## I41/amd NbBO4(110) on Cmcm InVO4(001)
r2SCAN+rVV10 with HSE06 band edges results
valence band offset (film relative to the substrate): 0.48 eV
conduction band offset (film relative to the substrate): 0.13 eV

## BaO2H2(001)/rhombohedral GeTe(11-20) junction
r2SCAN+rVV10 with HSE06 band edges results
valence band offset (film relative to the substrate): -2.12 eV
conduction band offset (film relative to the substrate): 3.65 eV

## F-43m BeTe(110) on R-3m CsICl2(11-20)
r2SCAN+rVV10 results
separation work: 0.22 J/m^2
d_min (film–substrate): 2.06 angstrom
interfacial dipole: 0.80 eV

## Au(001)/WB(112)
r2SCAN+rVV10 results
ideal work of separation (W_sep): 2.70 J/m^2
Wad (capped at 2γ_metal): 2.70 J/m^2
contact angle θ: 20 degrees
vertical distance across the interface: 1.91 angstrom

## Al0.0625Ga0.9375P/AlP on AlP(001)
HSE06 + spin-orbit coupling results
conduction band offset (second layer relative to the first layer): -0.507 eV
valence band offset (first layer relative to the second layer): 0.593 eV
calculated band gap Eg of the first layer: 2.164 eV
calculated band gap Eg of the second layer: 2.250 eV

## 3C-SiC(110) contacted by LuSi
r2SCAN with HSE06 band edges results
remark: this method failed its lab check
ΦBn: 0.79 eV
ΦBp: 1.43 eV

## amorphous ZrO2/crystalline YZrN2 interface, with 7 interfacial O atoms per nm²
r2SCAN with HSE06 band edges results
remark: a learned potential made the glass; doubtful
ΦBp: 4.413 eV

## Hf5Ge3(10-11)/BaCu2S2(001) stack
r2SCAN+rVV10 results
d_min (film–substrate): 2.37 angstrom
interfacial dipole: -1.60 eV